{"formula": "Sc2Zr2Cu", "sg": "I4/mmm", "case": "constrained to the Sc2Zr2Ag lattice", "xc": "revTPSS", "density of states N(E) averaged over approximately EF ± 0.2 eV [states/eV per atom]": 1.431}
{"formula": "ScRuGe", "sg": "P-62m", "xc": "DFT-LDA", "density of states N(E) averaged over approximately EF ± 0.2 eV [states/eV per atom]": 0.345}
{"formula": "Si2GeSn", "sg": "Cm", "xc": "rMS-RPBEl", "density of states N(E) averaged over approximately EF ± 0.2 eV [states/eV per atom]": 0.337, "mean Fermi speed [10⁵ m/s]": 9.075}
{"formula": "MgAg2Cu", "sg": "I4/mmm", "xc": "DFT-LDA", "density of states N(E) averaged over approximately EF ± 0.2 eV [states/eV per atom]": 0.286, "mean Fermi speed [10⁵ m/s]": 12.11}
{"formula": "Ti2NbAu", "sg": "P4/mmm", "case": "constrained to the Zr2NbAu lattice", "xc": "DFT-LDA", "density of states N(E) averaged over approximately EF ± 0.2 eV [states/eV per atom]": 1.295, "mean Fermi speed [10⁵ m/s]": 2.769}
{"formula": "SiGe4C", "sg": "P3m1", "xc": "vdW-DF3-opt2", "density of states N(E) averaged over approximately EF ± 0.2 eV [states/eV per atom]": 0.088}
{"formula": "alpha-Ti", "xc": "TM", "density of states N(E) averaged over approximately EF ± 0.2 eV [states/eV per atom]": 1.036, "mean Fermi speed [10⁵ m/s]": 2.863}
{"formula": "TaNi5", "sg": "Cmmm", "xc": "DFT-LDA", "density of states N(E) averaged over approximately EF ± 0.2 eV [states/eV per atom]": 0.785}
{"formula": "MoPt5", "sg": "Cmmm", "xc": "r²SCAN+rVV10", "density of states N(E) averaged over approximately EF ± 0.2 eV [states/eV per atom]": 1.034}
{"formula": "Nb5Ga", "sg": "Cmmm", "xc": "DFT (PBEsol)", "density of states N(E) averaged over approximately EF ± 0.2 eV [states/eV per atom]": 0.851}
{"formula": "Ru7Cu", "sg": "Cmm2", "xc": "DFT (PBEsol)", "density of states N(E) averaged over approximately EF ± 0.2 eV [states/eV per atom]": 0.969, "shear modulus (VRH average) [GPa]": 154.4, "modulus of elasticity (Hill average) [GPa]": 398.7, "νH": 0.291, "polycrystalline P-wave velocity [km s⁻¹]": 6.564, "transverse acoustic velocity vT in polycrystalline form [km s⁻¹]": 3.563}
{"formula": "HfV3Ga2C2", "sg": "P3m1", "case": "on the lattice of HfV3Al2C2", "xc": "DFT (PBEsol)", "density of states N(E) averaged over approximately EF ± 0.2 eV [states/eV per atom]": 0.488}